DFT results

Fe₃CoPt₂ (No. 12); PBEsol; average of the 12 shortest interatomic distances from the Pt site: 2.620 Å